{"compound": "Y-Au-Al compound Y2Au6Al3", "space_group": "#167", "method": "r2SCAN", "minimum Au–Al interatomic distance [Å]": 2.55, "minimum Y–Au interatomic distance [Å]": 3.15}
{"compound": "Ta2Nb10InSn3", "space_group": "Pmmm", "method": "r2SCAN", "color coordinate L*": 79, "CIELAB a* (+ red, − green)": 1, "b* (CIELAB color)": 1, "chroma in the CIE L*a*b* colour space": 2}
{"compound": "KAg2AcI6 (potassium silver actinium iodide)", "space_group": "#148", "method": "r²SCAN+rVV10", "minimum Ag–I interatomic distance [Å]": 2.75, "minimum Ac–I interatomic distance [Å]": 3.26, "minimum K–I interatomic distance [Å]": 3.40}
{"compound": "Sr2AlO3F", "space_group": "#129", "method": "r²SCAN with spin–orbit coupling", "hole-band spin splitting [meV]": 0.00, "spin-splitting coefficient α_VB [eV Å]": 0.00, "conduction-electron spin splitting [meV]": 0.00, "conduction-band spin-splitting coefficient α [eV Å]": 0.00}